α-cristobalite SiO2(101) with 4.9 Si-H per nm², reaction MoOCl4 → MoOCl4* (with its Mo=O added across a bond of the surface's Si, which opens), 1.63 nm² cell, gas at 10 Pa / transition-state theory on r²SCAN+rVV10 (remark: this method missed its lab check on sticking probabilities; with estimated vibrations) / log10 of the pre-exponential factor for the reaction from the adsorbed state in s⁻¹ at 250 °C 12.2 / base-10 logarithm of the unimolecular rate constant from the adsorbed state in s⁻¹ at 250 °C -2.7
bare Ru(0001) surface, reaction Ru(acac)2(CO)2 → Ru(acac)2(CO)* + CO* (Ru(acac)2(CO)2 = bis(acetylacetonato)dicarbonylruthenium), A = 1.57 nm², P = 10 Pa / transition-state theory on r²SCAN+rVV10 (remark: this method missed its lab check on sticking probabilities; the adsorbed molecule has a nearly broken bond) / log10 of the pre-exponential factor for the reaction from the adsorbed state in s⁻¹ at 250 °C 13.6 / base-10 logarithm of the unimolecular rate constant from the adsorbed state in s⁻¹ at 250 °C 8.8